Computed values

Q: What does HSE06 hybrid DFT give for Ca2Ag3Au (space group R-3m)?
A: The atomic volume is 22.5 Å³/atom.